First-principles data

Crystal, Space group, Case, Theory, Remark, Result
Sr3Pt4Zn4, "I-42m, No. 121", "neutral interstitial C atom (C_i), supercell size: 33 atoms", r2SCAN, -, largest shift of a host atom 0.285 Å
Y3Pt2Ni(110) surface, "P4/mmm, No. 123", 12.1-Å-thick slab, MACE-MPA-0 (machine-learned potential), -, surface energy 0.91 J/m2
La2AgSi3, P-6m2, "(11-20) surface, 4.2 Å film", r2SCAN, -, work function 3.35 eV
V2Sn2S5Se3, "Pm, No. 6", "substitutional As on the Se site (As_Se) (site 2 of 3), sublattice concentration 1/6", LDA, -, net spin moment of the cell 3.958 μB; largest spin moment on one atom 1.382 μB
ZrRuRhGa(110) surface, "F-43m, No. 216", 11.0-Å-thick slab, HSE06, doubtful: it includes the strain energy of another functional's geometry, surface energy 2.32 J/m2
MgSc4ZnO8, R3m, -, HSE06, -, computed widest gap near the Fermi level 5.736 eV; computed gap between filled and empty levels 5.736 eV
Ti3Co2, P4/mmm, "(110) surface, 6.2 Å film", PET-OMat-S (machine-learned potential), -, surface energy 1.68 J/m2
CaLaSi2(001) surface, "Cmcm, No. 63", 16.4-Å-thick slab, optB86b-vdW, -, density of states within about 0.2 eV of the Fermi level 0.546 states/eV per atom
Bi3Sb9Se10Cl2Te6, "P1, No. 1", near configuration, OFR2, doubtful: it includes the strain energy of another functional's geometry, interaction energy of the pair (negative for attraction) -0.140 eV
HfZr2MoN4, "P3m1, No. 156", "neutral Hf vacancy (VHf), supercell size: 32 atoms", r2SCAN, -, mean outward shift of the defect site's first shell of neighbours 0.097 Å; largest shift of a host atom 0.123 Å
B2AsP, P-4m2, "neutral As vacancy, 32-atom cell, from the pure elements", r²SCAN+rVV10, doubtful: it includes the strain energy of another functional's geometry, formation energy 5.50 eV
Rh3Cu, P-6m2, "(11-20) surface, 4.0 Å film", r²SCAN+SOC, doubtful: it includes the strain energy of another functional's geometry, surface energy 2.32 J/m2